Computed values

Ti4CN (space group No. 119), biaxial ε∥ = +0.5%, (001) plane by PET-MAD-S 1.6 (machine-learned potential) => strain energy Es 0.807 meV atom⁻¹, average in-plane stress (σxx + σyy)/2 (tensile > 0) 1.984 GPa
ordered Mg0.5Zn0.5O (space group No. 156), -1.5% strain applied along the [1-100] axis by rigid-ion Morse (force field) => strain energy Es 0.749 meV atom⁻¹, uniaxial stress σ (positive in tension) -1.329 GPa
W2MoS4Se2, nanosheet, in-plane εxx = εyy = +3% by GFN1-xTB (tight binding) => strain energy Es 19.88 meV atom⁻¹, mean in-plane 2D stress (positive = tensile) 3.283 N/m
wurtzite GaAs (space group P63mc), -1.5% uniaxial strain along [11-20] by GFN1-xTB (tight binding) => strain energy Es 1.422 meV atom⁻¹, uniaxial stress σ (positive in tension) -1.294 GPa
kotoite-type Mg3B2O6, +1.5% biaxial strain in (010), no Poisson relaxation by PET-MAD-S 1.6 (machine-learned potential) => strain energy Es 4.458 meV atom⁻¹, average in-plane stress (σxx + σyy)/2 (tensile > 0) 4.962 GPa
layered perovskite distrontium titanate, -1% strain applied along the [100] axis by DFT-r2SCAN => strain energy Es 1.099 meV atom⁻¹, uniaxial stress σ (positive in tension) -2.389 GPa
ordered Hg0.25Cd0.75S0.5Se0.5 (space group No. 156), biaxial ε∥ = -1%, (0001) plane by MACE-MPA-0 (machine-learned potential) => strain energy Es 1.400 meV atom⁻¹, average in-plane stress (σxx + σyy)/2 (tensile > 0) -0.795 GPa
beta-disodium disulfide (space group No. 194), -0.5% strain applied along the [0001] axis by DFT-PBE => strain energy Es 0.175 meV atom⁻¹, uniaxial stress σ (positive in tension) -0.206 GPa
SiGe (space group P3m1), +1.2% uniaxial strain along [11-20] by DFT-PBE => strain energy Es 1.365 meV atom⁻¹, uniaxial stress σ (positive in tension) 1.642 GPa
Hf2NbN3 (space group No. 164), uniaxial [0001] strain of +4.5%, laterally clamped by DFT-PBEsol (remark: doubtful) => strain energy Es 30.37 meV atom⁻¹
ordered In0.25Ga0.75P0.25As0.75 (space group No. 25), +1.5% strain applied along the [010] axis by PET-OMAD-S (machine-learned potential) => strain energy Es 1.440 meV atom⁻¹, uniaxial stress σ (positive in tension) 1.304 GPa
D022 tantalum trialuminide, uniaxial [001] strain of +2%, laterally clamped by EAM (force field) => strain energy Es 2.339 meV atom⁻¹, uniaxial stress σ (positive in tension) 2.243 GPa
CaZrO3 (space group P3m1), -2% biaxial strain in the (0001) plane by rigid-ion Morse (force field) => strain energy Es 13.00 meV atom⁻¹, average in-plane stress (σxx + σyy)/2 (tensile > 0) -8.398 GPa
ZrWB4 (space group No. 187), +5.4% shear, axes [1-100] and [0001] by PET-MAD-S 1.6 (machine-learned potential) => strain energy Es 16.63 meV atom⁻¹, shear stress τ 9.845 GPa
wurtzite ZnTe (space group P63mc), -3% uniaxial strain along [0001] by DFT-PBE => strain energy Es 6.849 meV atom⁻¹, uniaxial stress σ (positive in tension) -2.477 GPa
rock-salt magnesium monoxide, biaxial ε∥ = -1.2%, (111) plane by DFT-PBE => strain energy Es 3.621 meV atom⁻¹, average in-plane stress (σxx + σyy)/2 (tensile > 0) -4.811 GPa